First-principles data

La2Ni4RhB4 (Fmmm) by PBEsol -> DOS within ~0.4 eV of EF 0.572 states/eV per atom
W₅TiN₆ (P3m1, #156) by HISS+SOC -> DOS within ~0.4 eV of EF 0.409 states/eV per atom
Cu₂Bi₂O₇ (C2/m, #12) by PBEsol -> DOS within ~0.4 eV of EF 0.450 states/eV per atom
Pb₃Au₂Zn₂P₄ (P-3m1, #164), strained +2.4% in shear between [11-20] and [0001] by PBEsol -> DOS within ~0.4 eV of EF 0.197 states/eV per atom, energy relative to the unstrained structure 1.133 meV per atom, shear component of the stress tensor 0.706 GPa
Ta₄CoCu₃Al₄ (Amm2, #38), under an applied pressure of 20 GPa by PBEsol -> DOS within ~0.4 eV of EF 0.686 states/eV per atom
W₃TaS₂Se₄Te₂ (P3m1, #156), P3m1 ordering, 0% unlike pairs by r2SCAN+D3(BJ) -> DOS within ~0.4 eV of EF 0.290 states/eV per atom
TiAlCu₃ (R-3m, #166), R-3m ordering, 57% unlike pairs by BEEF-vdW -> DOS within ~0.4 eV of EF 0.579 states/eV per atom, spin polarisation near the Fermi level 6.78 %, largest atomic spin magnetic moment 0.346 μB
Ba₆MgZn₂In₃ (Immm, #71) by optB88-vdW -> DOS within ~0.4 eV of EF 0.762 states/eV per atom
Sr2Ni2SnSi3 (Cm), +1.5% uniaxial strain along [100], other dimensions held by PBEsol -> DOS within ~0.4 eV of EF 0.459 states/eV per atom, energy relative to the unstrained structure 1.607 meV per atom, uniaxial stress (tension positive) 1.724 GPa
RhSn₂ (Cmce, #64), ε_biax = +2% in the (010) plane by HSE06 -> DOS within ~0.4 eV of EF 0.296 states/eV per atom, energy relative to the unstrained structure 10.19 meV per atom, mean in-plane stress (negative in compression) 3.851 GPa
ZrPd₆Ga (Amm2, #38), ε_biax = +0.5% in the (001) plane by r2SCAN -> DOS within ~0.4 eV of EF 0.404 states/eV per atom, energy relative to the unstrained structure 0.666 meV per atom, mean in-plane stress (negative in compression) 1.397 GPa
Fe₈Si (I4/mmm, #139), spin-polarized, FM by r2SCAN (remark: doubtful: it relaxed to a cell whose proportions differ from the given one's by over 8%) -> DOS within ~0.4 eV of EF 0.641 states/eV per atom, spin polarisation near the Fermi level -45.31 %, largest atomic spin magnetic moment 2.760 μB
Pb₃MgHg₂Te₆ (Cmmm, #65) by vdW-DF3-opt1 -> DOS within ~0.4 eV of EF 0.324 states/eV per atom
LaCu2AsP (Fmm2) by PBEsol -> DOS within ~0.4 eV of EF 0.365 states/eV per atom, ΔE relative to the Cmcm configuration -0.910 meV per atom
Ni2AgCu6Sn3 (Imm2) by WC -> DOS within ~0.4 eV of EF 0.408 states/eV per atom
NpSi₃ (P4/mmm, #123), ε_biax = +0.8% in the (001) plane by PBEsol -> DOS within ~0.4 eV of EF 1.136 states/eV per atom, largest atomic spin magnetic moment 2.420 μB, energy relative to the unstrained structure 1.802 meV per atom, mean in-plane stress (negative in compression) 2.207 GPa